Formula & Space group & Theory & Remark & Result & measured \\
\hline
B₂LaOs₃ & P6/mmm, #191 & DFT (PBE) & - & density 14.48 g/cm³; energy above competing phases 119 meV/atom; cohesive energy 7.24 eV/atom; states at Fermi level 0.60 per eV per atom & - \\
Cu₂Ni₃O₅ & R3̄m, #166 & r2SCAN meta-GGA & - & formation energy -0.9 eV per atom & - \\
FeLa₂LiO₆ & P2₁/c, #14 & DFT (PBE) & - & density 6.24 g/cm³; energy above competing phases -66 meV/atom; cohesive energy 5.89 eV/atom & - \\
LiRu4ZnP4 & I4mm & r2SCAN meta-GGA & - & density 6.26 g/cm³; cohesive energy 4.75 eV/atom; states at Fermi level 0.271 per eV per atom & - \\
Cl₆Mn₂V & R3̄, #148 & DFT (PBE) & - & volume 26 Å³ per atom & - \\
Pt₃S₃SeTl₂ & P1̄, #2 & r²SCAN+rVV10 & - & shear modulus 19 GPa; Young's modulus 52 GPa & - \\
O₃SmTi & Pnma, #62 & r²SCAN fit to orders, mean field & - & mean-field Curie temperature by the fit to orders 156 K & - \\
ErLiS₂ & P6₃/mmc, #194 & rev-vdW-DF2 & - & formation energy -1.9 eV per atom & - \\
HTe₂V & P6₃/mmc, #194 & r²SCAN+rVV10 & - & formation energy -0.3 eV per atom & - \\
K₂Se₃Sn & C2/m, #12 & HSE06 hybrid DFT & - & calculated band gap 2.5 eV & - \\
disodium acetylide & Cmce, #64 & r2SCAN meta-GGA & - & density 1.63 g/cm³; energy above competing phases 123 meV/atom & Na2C2 (I41/acd): density = 1.575 g/cm³ (288 K) \\
RhZnZr₂ & Fm3̄m, #225 & r2SCAN meta-GGA & - & density 8.04 g/cm³; cohesive energy 5.05 eV/atom; states at Fermi level 0.97 per eV per atom & - \\
defect chalcopyrite cadmium indium telluride & I4̄, #82 & DFT (PBE) & - & calculated least direct gap 0.85 eV & smallest direct gap = 1.25 eV (293 K, unpolarized, optical absorption) \\
CuEuNiP₂ & I4̄m2, #119 & r2SCAN meta-GGA & the magnetic order is undecided & largest atomic moment 6.68 μB; magnetisation 1.04 T; size of the spin polarisation at Fermi level 45 %; lead of parallel spins over the best other order 1 meV per magnetic atom & - \\
Au₅Mn₂ & C2/m, #12 & DFT (PBE) & - & density 15.24 g/cm³; energy above competing phases 7 meV/atom; cohesive energy 3.37 eV/atom; states at Fermi level 0.30 per eV per atom & - \\
Li4V2O7 & C2/m & DFT (PBE) & - & density 2.22 g/cm³; cohesive energy 5.40 eV/atom & - \\